Computed values

Within r2SCAN+rVV10, a surface Si atom (bonded to 3 Si, and to Cl of the adsorbate; 1.5 Å below the adsorbate-free surface's top heavy atom) beside reacted AlCl3 (split into AlCl2F (with F from the slab, on F) and Cl (on Si)) on fluorine-passivated Si(100)-2×1 surface with a single F on every dimer atom (coverage 0.85 per nm²) (remark: other products may be lower) is found to have a shortest bond length Si-Si of 2.35 Å, a longest bond length Si-Si of 2.40 Å and a bond length Si-Cl (to the adsorbate) of 2.10 Å.

the Si-O bond-breaking step in PSG wet etching by aqueous HF (cluster model Si(OH)3-OPO(OH)2) (3 further explicit waters, etchant at 1 mol/L, an alternative to the lowest path found, associative path) was studied in ωB97M-V/SMD//B3LYP-D4 (remark: this method missed its lab check), where its Gibbs energy barrier at 25 °C (largest rise from the reactants or any minimum reached first) equals 40.1 kJ/mol.

Within DD-r2SCAN, an indium-site vacancy in indium gallium zinc oxide [P2/m] (with its cations ordered, in its lowest form at each charge) (remark: a doubtful state; not checked against measurements) is found to have a relaxation volume (charge 0) of 6.3 Å³.

Within rev-vdW-DF2//PBE0-D3(BJ), the gas-phase reaction CH3CH(CH3)NCHCH3 → CH3CHCH2 + CH3CHNH (remark: the same calculation in ωB97M-V missed its lab check on main-group barriers) is found to have an activation enthalpy at 298 K (one step) of 233.1 kJ/mol.

F on O's site next to a vacancy of Hf in HfO2 [Pca21] (in its lowest form at each charge) was studied in HSE06 (remark: not checked against measurements), where its change in formation energy at a hydrostatic volume change of -1.5% (charge -3, Fermi level at the valence band top) equals 150 meV, its change in formation energy at a hydrostatic volume change of +1.5% (charge -3, Fermi level at the valence band top) equals -157 meV, its change in formation energy at -2% biaxial strain in the (001) plane (charge -3, Fermi level at the valence band top) equals 4 meV, its change in formation energy at +2% biaxial strain in the (001) plane (charge -3, Fermi level at the valence band top) equals -219 meV, its change in formation energy at -1% strain under uniaxial stress along [100] (charge -3, Fermi level at the valence band top) equals -26 meV and its change in formation energy at +1% strain under uniaxial stress along [100] (charge -3, Fermi level at the valence band top) equals 15 meV.

The reaction O-Si(nPr)Cl2* + H2O → O-Si(nPr)Cl(OH)* + HCl (co-reactant's ligand exchange; following O-H* + Si(nPr)Cl3 → O-Si(nPr)Cl2* + HCl; the grafted Si is bonded to one O of the surface) on α-cristobalite SiO2(101) with 4.9 single silanols per nm² (1.63 nm² cell) was studied in HSE06-D3(BJ)//r2SCAN+rVV10 (remark: not checked against measurements), where its adsorption energy before reaction (negative if bound) equals -0.57 eV, its reaction energy (from the separated reactants to the separated products) equals -0.24 eV, its reaction energy (from the separated reactants to the separated products, at the best site found) equals -0.27 eV, its reaction energy (from the separated reactants to the adsorbed products, before desorption) equals -0.76 eV and its desorption energy of the gaseous product equals 0.51 eV.

Titanium at the silicon position in 4H-carborundum (4H polytype, charge -1, spin 1/2, on the quasi-cubic site of Si, about C1 symmetry, nucleus: C with 3 Si at 1.84 to 1.85 Å and 1 Ti at 2.12 Å, 2.12 Å from the atom with the most spin) was studied in HSE06 (remark: not fully relaxed; sensitive to the k-mesh), where its principal ¹³C hyperfine value (smallest in size) equals -13.0 MHz, its principal ¹³C hyperfine value (middle in size) equals -13.3 MHz, its principal ¹³C hyperfine value (largest in size) equals -15.7 MHz and its core-polarization part of the isotropic ¹³C hyperfine coupling equals 1.33 MHz.

surface decomposition of Ru(C2H5)* to Ru* + C2H5* over Ru(0001) was studied in optB88-vdW//rev-vdW-DF2 (remark: this method puts whole depositions too far uphill), where its reaction energy (each species adsorbed separately) equals 0.13 eV.

Within ωB97M(2)//PBE0-D3(BJ), the gas-phase reaction GeH3(hmds) → GeH2 + SiMe3(NHSiMe3) (hmds: bis(trimethylsilyl)amido) (remark: not checked against measurements) is found to have an activation enthalpy at 298 K (one step) of 229.8 kJ/mol.

Within HSE06 (relaxed in HSE06), the fluorine-on-oxygen substitutional defect in amorphous indium-gallium-zinc oxide (In:Ga:Zn molar ratio of 1:2:1) (at an O site originally bonded to Ga at 1.84 Å, Zn at 1.92 Å, In at 2.10 Å) (remark: a learned potential made the glass; not checked against measurements; one site in one model) is found to have a reaction energy of filling the O vacancy (negative if favourable) (from ½F2, charge 0 when empty and +1 when filled, Fermi level at the conduction band minimum) of -4.37 eV and a reaction energy of filling the O vacancy (negative if favourable) (from ½F2, charge +2 when empty and +1 when filled, Fermi level at the conduction band minimum) of -4.52 eV.

Erbium at the indium position in c-indium sesquioxide (C2-symmetric In site, neutral, 1e20 defects/cm³) was studied in r2SCAN + T-matrix and Boltzmann transport (remark: this method missed its lab check), where its lattice thermal conductivity at 300 K (free paths limited by boundaries to 20 nm) equals 3.70 W/(m K), its lattice thermal conductivity at 300 K (free paths limited by boundaries to 100 nm) equals 6.14 W/(m K) and its lattice thermal conductivity at 300 K (free paths limited by boundaries to 1000 nm) equals 10.3 W/(m K).

CH3C(CH)CH on the mixed aluminum/iridium-terminated IrAl (110) surface was studied in rev-vdW-DF2 (remark: this method missed its lab check), where its formation energy (against CH4(g) and H2(g)) equals 3.53 eV.

Within CCSD(T)//ωB97X-D3(BJ), gas-phase V(SH)4 fragmentation yielding V(SH)3 and SH (remark: not checked against measurements; some of this molecule's thresholds have a large triples correction) is found to have a bond dissociation energy at 0 K of 2.85 eV.

A surface Al atom (bonded to 6 O; 0.7 Å below the adsorbate-free surface's top heavy atom) beside reacted Cl2 (split into Cl (on O) and Cl (on Al)) on bare α-Al2O3(0001) (coverage 0.73 per nm²) was studied in r2SCAN ΔSCF on r2SCAN+rVV10 geometries (remark: its lab check passed, but had no case like this; other products may be lower), where its core-level Al 2p3/2 binding-energy shift (relative to the substrate's own line) equals 0.06 eV, its initial-state part of the Al 2p3/2 shift (relative to the substrate's own line) equals -0.08 eV and its final-state (screening) part of the Al 2p3/2 shift (relative to the substrate's own line) equals 0.14 eV.

Within transition-state theory on r2SCAN+rVV10, the reaction [C6H4N3]H* + HfCp(NMe2)3 → [C6H4N3]Hf(C5H5)(NMe2)2* + HNMe2 (HfCp(NMe2)3 = (cyclopentadienyl)tris(dimethylamido)hafnium) at a full inhibitor layer of benzotriazole (bound by benzotriazole → C6H5N3*; 2.0 per nm²) on bare W(110) slab (1.48 nm² cell, gas at 10 Pa) (remark: not checked against measurements; a spectator ligand has slipped on or left its metal; from a constrained structure, not a true saddle; with estimated vibrations) is found to have a log10 of the net rate per site in s⁻¹, ignoring competing reactions (150 °C) of -4.9, a log10 of the net rate per site in s⁻¹, ignoring competing reactions (250 °C) of -5.3 and a log10 of the net rate per site in s⁻¹, ignoring competing reactions (350 °C) of -5.6.

the aqueous reaction of water with the SnO2 model cluster Sn(OH)2F-OSn(OH)3 that breaks the Sn–O bond (3 further explicit waters, in pure water, hydrolysis) was studied in B3LYP-D4/C-PCM (remark: this method missed its lab check; the metal has fewer neighbors than in many solids, so may react far more easily than its film; the metal may hold too few waters; ωB97M-V's barriers on metals are below measured ones; forms with a further bridge, which can be much lower, were left out), where its Gibbs energy rise at 25 °C (between the two points that set ωB97M-V's barrier) equals 41.6 kJ/mol.

Within B2GP-PLYP-D3(BJ)//ωB97X-D3(BJ), dissociative ionization of gaseous Co(CO)(NO)(PF3) by electron impact to give Co(NO)(PF3) + CO⁺ + 2 e⁻ (remark: not checked against measurements) is found to have a thermochemical threshold energy at 0 K of 15.62 eV.

Within RPBE//rev-vdW-DF2, the reaction CCHCHCCHCC* → CCHCHC* + CHCC* on Mo(110) (remark: not checked against measurements) is found to have a reaction energy (each species adsorbed separately) of -0.13 eV.

Within HSE06, Ge migration by the interstitial mechanism in C [Fd-3m] (path: the lowest for long-range travel, charge +2) is found to have a migration barrier of 5.03 eV.

The band of the bend of NH bonded to two Si (2 modes per cell) at the reacting site after the step N-H* + SiH3(NiPr2) → N-SiH3* + HNiPr2 on (0001) surface of β-Si3N4 bearing 6.0 NH2 and 6.0 NH per square nanometer (1.5 nm² cell) was studied in PBEsol (remark: not checked against measurements; the product may have lower forms), where its infrared intensity (per cell, field normal to the surface) equals 90 km/mol.

Within r2SCAN, a single Al atom inserted into an amorphous SiCN:H network with 39 at.% H (charge +2, mean over cells' lowest sites) (remark: the glass is a bond-switching model; charge or spin leaves the guest in some cells) is found to have a Bader charge of Al of 2.29 e and a net spin moment of 1 μB.

Within B2GP-PLYP-D3(BJ)//ωB97X-D3(BJ), the gas-phase dissociative ionization e⁻ + MoCl4(NCMe)2 → MoCl3(NCMe)2 + Cl⁺ + 2 e⁻ (NCMe: acetonitrile) (remark: not checked against measurements) is found to have a thermochemical threshold energy at 0 K of 15.85 eV.

the aq. reaction producing Si(OH)4 + HfF3Cl from HCl + Si(OH)3(OHfF3) (undissociated molecules at 1 mol/L in pure water, no explicit solvent) was studied in ωB97M-V/C-PCM//B3LYP-D4 (remark: checked against only a few measurements), where its Gibbs energy of reaction at 25 °C equals -8.9 kJ/mol.

Within HSE06 ΔSCF on r2SCAN geometries, the fluorine interstitial in alpha-gallium(III) nitride (charge -1, atom: N with 4 Ga at 1.91 to 2.00 Å and 1 F at 2.43 Å, 2.4 Å from the defect) (remark: such values missed their lab check) is found to have a core-level N 1s binding-energy shift (relative to the perfect crystal) of -0.79 eV.